When the Mn_Hf defect in hafnium zirconate (No. 7) (polar orthorhombic phase, Hf and Zr in alternate (001) planes, charge +1, spin 2, about C1 symmetry, nucleus: Zr with 7 O at 2.02 to 2.33 Å, 3.28 Å from the atom with the most spin) is calculated with DD-PBE0 on HSE06 geometries (remark: not checked against measurements; a state with opposed spins is lower; the ground state is unsure; the sign means little, as η is near 1), the CQ(⁹¹Zr) is 26.1 MHz.

We ran r2SCAN on HSE06 geometries on Ga_Zr–La_Zr in monoclinic zirconium oxide (charge -1, spin 1/2, about C1 symmetry, nucleus: Zr with 7 O at 2.02 to 2.34 Å, 2.14 Å from the atom with the most spin) (remark: this charge is never the stable one) and found that its CQ(⁹¹Zr) is -27.9 MHz and its net unpaired spin inside the atomic Voronoi polyhedron is -0.002 electrons.